Computed values

BEEF-vdW predicts that NbPt3 [P4/mmm, #123] (same cell size and shape as MoPt3) has a DOS within ~0.2 eV of EF of 0.788 states/eV per atom and an average Fermi velocity of 5.696 10⁵ m/s.